Q: What does PBEsol give for InB3Sb4 [P-4m2]?
A: The near-Fermi-level density of states (DOS, window half-width ≈ 0.2 eV) is 0.291 states/eV per atom.

Q: What does MS1 give for YScPdCu [F-43m]?
A: The E_form is -0.60 eV/atom.

Q: What does PBEsol give for Zr3MoN4 [Pmm2]?
A: The K_0 is 285 GPa.

Task: estimate the PET-MAD-S 1.6 (machine-learned potential) result for CuGeTe [Pmn21].
Answer: E_form 0.11 eV/atom

Q: What does PBEsol+DMFT give for Ti5Mo [Cmmm]?
A: The largest persistent d-electron local moment in the paramagnet is 0.242 Bohr magnetons, the largest unscreened (instantaneous) d-shell local moment is 1.726 Bohr magnetons and the quasiparticle mass enhancement is 1.208.

Task: estimate the HSE06 result for InAlTe3 [R32].
Answer: calculated band gap 0.00 eV

Q: What does HSE06 give for HfNiBi [F-43m] (ε_biax = +3% in the (110) plane, all other strains zero)?
A: The calculated band gap is 0.00 eV.

Task: estimate the RPA@r2SCAN result for V3N [P6322].
Answer: E_form -0.68 eV/atom

Task: estimate the r2SCAN result for MgCdSSe [P4/mmm].
Answer: lattice constant a 3.880 angstrom, lattice constant c 5.474 angstrom, mass density 4.991 g/cm^3 and ⟨d_NN⟩ 2.737 angstrom

Q: What does PBEsol give for V2SiMoC4 [P3m1] (-0.5% (0001) biaxial strain)?
A: The calculated band gap is 0.00 eV.

Q: What does HSE06+D3 give for CaMgPCl [R-3m]?
A: The mass density is 2.279 g/cm^3, the ⟨d_NN⟩ is 2.648 angstrom, the lattice constant a is 4.186 angstrom, the lattice constant c is 37.69 angstrom and the mean bond length between the P site and its 7 nearest neighbours is 2.751 angstrom.

Task: estimate the r2SCAN result for TiCu3S4 [P-43m] (remark: doubtful).
Answer: bulk resistivity at room temperature 162.6 μΩ·cm

Task: estimate the LDA result for Na4ZnAs2 [R-3m] (remark: doubtful: it includes the strain energy of another functional's geometry).
Answer: E_form -0.38 eV/atom

Task: estimate the TM result for InAl4SbAs4 [Imm2] (+1% biaxial strain in the (001) plane).
Answer: volume 25.0 Å3/atom

Task: estimate the PBEsol result for zinc blende Si0.5Ge0.5 (at a pressure of 3 GPa).
Answer: Voigt–Reuss–Hill shear modulus 58.93 GPa, Young's modulus (Voigt–Reuss–Hill average) 146.3 GPa, single-crystal elastic constant C11 151.8 GPa, single-crystal elastic constant C12 65.38 GPa and single-crystal elastic constant C44 72.52 GPa

Task: estimate the HSE03 result for Al6P5As [P3m1] (at a pressure of 1 GPa).
Answer: calculated minimum direct band gap 2.814 eV

Task: estimate the SevenNet-0 (machine-learned potential) result for InGa2Al2As5 [I-4m2] (-3% [110] uniaxial strain) (remark: without LO-TO splitting).
Answer: highest optical phonon frequency at Γ 329 cm^-1

Task: estimate the MACE-MPA-0 (machine-learned potential) result for Ti3PtN [Pm-3m].
Answer: frequency of the lowest Γ-point optical mode (negative values denote imaginary frequencies) 97.93 cm^-1

Q: What does SCAN give for Sc4Au6CuAg [I4mm]?
A: The near-Fermi-level density of states (DOS, window half-width ≈ 0.4 eV) is 0.325 states/eV per atom.

Q: What does SCAN give for MgIrCu2 [P4/mmm]?
A: The E_form is -0.15 eV/atom.

Task: estimate the rVV10 result for VBrCl [P3m1] (remark: not the ground state).
Answer: volume 23.7 Å3/atom

Q: What does r2SCAN give for Ag2CdGeS2Se2 [Fmm2]?
A: The calculated band gap is 0.54 eV.

Q: What does r2SCANh give for γ-InSe [R3m] (-1.6% uniaxial strain along [11-20])?
A: The calculated band gap is 1.36 eV.
When unstrained InSe (γ, R3m) is measured, the band gap is 1.26 eV (single crystal, 300 K, direct).

Task: estimate the Hartree-Fock result for boron nitride [F-43m] (+1.2% [001] uniaxial strain).
Answer: calculated band gap 13.56 eV
Experimentally, unstrained BN (cubic, F-43m) has a band gap of 6.36 eV.